Simulation summary

| Compound | Space group | System | Functional | Remark | Result |
|---|---|---|---|---|---|
| hexagonal silicon carbide | #186 | N interstitial at the C-core 90° basal Shockley partial dislocation, 4H polytype, Burgers vector 1/3⟨1-100⟩, line along ⟨11-20⟩, glide plane (0001), core structure: glide set, with the double-period reconstruction, one defect per 12.3 Å of line | HSE06 on r²SCAN geometries | not checked against measurements | transition level above the bulk valence band (0/-1, in the bulk) 1.99 eV |
| h-boron nitride | - | N_B-C_B, at the measured lattice, charge 0, spin 1/2, about C1 symmetry, nucleus: B with 3 N at 1.46 to 1.48 Å, 2.5 Å from the atom with the most spin | r²SCAN on HSE06 geometries | - | quadrupole coupling eQVzz/h of ¹¹B 3.26 MHz; net spin on the atom (in its Voronoi cell) 0.051 electrons |
| Zn2SnO4 (P4122) with H on 3.12% of the O sites (1.5×10²¹ cm⁻³) | - | periodic array of neutral dopants, site beside 3 Zn and 1 Sn, at the undoped r2SCAN lattice, site symmetry 1, no spin-orbit coupling | LAK on r²SCAN geometries | not checked against measurements | number of free electrons per dopant 1 |
| clean Al(111) surface | - | N atom (in H3N2; bonded to 2 H and N, and to Al of the surface) of the adsorbed product of the step N2H4 → NHNH2* + H* (N2H4 dissociates at a bond to H), coverage = 0.91/nm2 | r²SCAN ΔSCF on r²SCAN+rVV10 geometries | its lab check passed, but had no case like this; the product may have lower forms | core-level N 1s binding energy (from the Fermi level, calibrated to one measured line) 401.07 eV |
| Si(110) with one H on every top Si atom after H→I exchange of 0.8 per nm² | - | reaction H(surface) + HI(g) → I(surface) + H2(g), 1.25 nm² surface cell | r²SCAN+rVV10 | this method missed its lab check on metals | mean reaction energy (from zero up to this coverage) -0.89 eV |
| amorphous Ga-Zn mixed oxide with a molar Ga-to-Zn ratio of 2:1 | - | O atom (bonded to 1 Ga and 2 Zn; 3.01 Å from the defect) at an O vacancy with one H 4.1 Å away (charge -1; as H on metal; the missing O was bonded to 2 Ga and 1 Zn; the metals nearest to the vacant site are Zn at 1.3 Å, Ga at 1.4 Å, Ga at 2.5 Å, Ga at 3.3 Å and Ga at 3.7 Å) | DFT-r2SCAN | not checked against measurements; a learned potential made the glass; metals trap two of the electrons; includes a lasting rearrangement of the glass; without the cell's charged background, about 0.2 eV higher per unit of positive charge; with the core hole its sign may differ | initial-state O 1s binding-energy shift (relative to its element's mean in the defect-free film) -0.80 eV; initial-state O 1s binding-energy shift (relative to the same atom without the defect) 0.08 eV |
| hydroxylated α-cristobalite SiO2(101) (single silanols, 4.9 OH/nm²) | - | reaction Ge-O-H* + Sn(NMe2)4 → Ge-O-Sn(NMe2)3* + HNMe2 (next cycle's ligand exchange; following O-H* + GeCl4 → O-GeCl3* + HCl and then O-GeCl3* + H2O → O-GeCl2(OH)* + HCl and then O-GeCl2(OH)* + H2O → O-GeCl(OH)2* + HCl and then O-GeCl(OH)2* + H2O → O-Ge(OH)3* + HCl; the grafted Ge is bonded to one O of the surface), 1.63 nm² supercell | transition-state theory on rev-vdW-DF2//r²SCAN+rVV10 | r2SCAN+rVV10 missed its lab check on barriers; a lower path may exist | log10 of the rate constant of crossing the barrier in s⁻¹ (from the adsorbed state, 100 °C) 7.9; log10 of the rate constant of crossing the barrier in s⁻¹ (from the adsorbed state, 200 °C) 8.9; log10 of the rate constant of crossing the barrier in s⁻¹ (from the adsorbed state, 300 °C) 9.5; log10 of the rate constant of crossing the barrier in s⁻¹ (from the adsorbed state, 400 °C) 10.0 |
| wurtzite GaN | P63mc | Be on Ga's site, charge -1, C3v symmetry, atom: the defect's Be, with 4 N as neighbours | DFT-r2SCAN | - | on-site force constant (stiffest axis, with all other atoms held) 9.74 eV/Å²; on-site force constant (middle axis, with all other atoms held) 9.59 eV/Å²; on-site force constant (softest axis, with all other atoms held) 9.36 eV/Å² |